MgZnPbSnTe4 in P2/m | DFT-r2SCAN (remark: doubtful: the cell and its end members may not have kept one structure) | formation energy referenced to the P2/m phases of Mg2PbSnTe4 and Zn2PbSnTe4: 7.394 meV/atom